Computed values

CaPt2Al2 (space group I4/mmm, No. 139)
functional: r²SCAN
shear elastic modulus: 33 GPa
Young modulus: 91 GPa

La2MgNS2 (space group P-3m1, No. 164)
functional: r²SCAN+rVV10
B0: 95 GPa

CaSn4Se5 (space group R-3m, No. 166)
functional: r²SCAN+rVV10
E_form: -0.79 eV/atom

D011 nickel trialuminide
functional: r²SCAN, Reuss's bound at 300 K
bulk modulus (Reuss bound) at 300 K calculated with r²SCAN: 119.1 GPa

CaCo2O4 (space group P21/m, No. 11)
functional: r²SCAN+rVV10
calculated density: 4.99 g/cc
energy relative to competing phases: -39 meV per atom
cohesive energy per atom: 5.36 eV/atom

NaC6 (space group P6/mmm)
functional: r²SCAN+rVV10
E_form: 0.02 eV/atom

Li2BeSnTe4 (space group Pm, No. 6)
functional: r²SCAN+rVV10
calculated density: 4.97 g/cc
energy relative to competing phases: 100 meV per atom
cohesive energy per atom: 3.11 eV/atom
DOS at the Fermi level: 0.30 per eV per atom

Li2Mn2N3 (space group C2/m)
functional: r²SCAN
total magnetic moment per atom: 0.00 μB per atom

K2SeS4 (space group C2/c, No. 15)
functional: r²SCAN
mean atomic volume: 30.2 Å³ per atom

GdRuBe2B2 (space group Pbam)
functional: r²SCAN
maximum local magnetic moment: 6.99 μ_B
μ0M: 1.13 T
absolute value of the spin polarization at EF: 19 %
energy of the lowest non-ferromagnetic order relative to the ferromagnetic state: 6 meV per magnetic atom

ScCr(BO3)2 (space group R-3, No. 148)
functional: r²SCAN+U
E_form: -2.95 eV/atom

PaTa2B3O12 (space group C2/c, No. 15)
functional: r²SCAN
mean sound velocity (Debye average): 4.47 km/s
highest acoustic velocity v_max over all propagation directions: 8.61 km/s
minimum sound velocity over all directions: 2.82 km/s
polycrystalline acoustic impedance: 59.2 MRayl
Cahill–Watson–Pohl κL,min at T = 300 K: 1.47 W m⁻¹ K⁻¹

Lu2SnO (space group P4/nmm, No. 129)
functional: r²SCAN+rVV10
total magnetic moment per atom: 0.00 μB per atom

AlHfTaO6 (space group P21/c)
functional: r²SCAN
calculated band gap: 3.91 eV

Cu3ZnMnS5 (space group R3m, No. 160), wavelength: 555, thickness: 200
functional: r²SCAN, for the best-conducting or the mean polarisation
energy of the first plasmon for the polarisation of highest conductivity or averaged over polarisations: 1.98 eV

Y5NbMo2O16 (space group P2/c), temperature: 300
functional: Boltzmann equation in r²SCAN
r2SCAN direction-averaged lattice thermal conductivity κL at 300 K: 2.28 W m⁻¹ K⁻¹
r2SCAN BTE phonon thermal conductivity κph in the direction of poorest heat conduction at 300 K: 1.91 W m⁻¹ K⁻¹
highest-to-lowest directional ratio of lattice thermal conductivity κl at 300 K obtained by solving the BTE with r2SCAN force constants: 1.52
average frequency-normalised phonon broadening at 300 K at the r2SCAN level: 3.0 %
coherence fraction κC/(κP + κC) at 300 K from r2SCAN BTE calculations: 32.10 %